| Crystal | Symmetry | Method | Highest LO frequency of the IR-active modes [cm-1] |
|---|---|---|---|
| Er2Zn(SO4)2(TeO3)2 | P-1, no. 2 | r2SCAN meta-GGA | 1229 |
| copper tetracyanonickelate | Cmcm, no. 63 | r2SCAN+rVV10 and HSE06 | 2264 |
| α-osmium tetraphosphide | P21/c, no. 14 | r2SCAN meta-GGA | 523 |
| bismuth tellurochloride | P63mc, no. 186 | r2SCAN and r2SCAN+rVV10 | 191 |
| Rb2LaNb2O7Cl | P4/mmm, no. 123 | r2SCAN meta-GGA | 928 |
| BaCuPS4 | I-4 | r2SCAN and r2SCAN+rVV10 | 541 |
| NbVO4 | P2/c, no. 13 | r2SCAN+U and HSE06 | 847 |
| MnSbO4 | Cmmm, no. 65 | r2SCAN+U and HSE06 | 804 |